First-principles data

When Ga2AlPAs2 (P3m1) (-0.75% biaxial strain in the (0001) plane) is calculated with r²SCAN, the energy relative to the unstrained cell is 1.523 meV/atom and the mean in-plane stress, positive in tension is -1.432 GPa.